Simulation summary

With DFT (PBEsol), we obtain for lithium arsenide [P6_3/mmc, hexagonal] a frequency of the lowest Γ-point optical mode (negative values denote imaginary frequencies) of 83.58 cm⁻¹ and a ⟨ε_∞⟩ of 7.591. Calculations on Co3Ni4Cu [P2/m, monoclinic] with EAM (force field) yield a G_VRH of 74.91 GPa, a Hill-averaged Young's modulus of 196.6 GPa, a Hill-averaged Poisson ratio of 0.312, a speed of sound (longitudinal, polycrystalline) of 5.554 km/s, a polycrystalline transverse sound velocity of 2.903 km/s and an elastic-constant Debye temperature T_D of 433.5 K.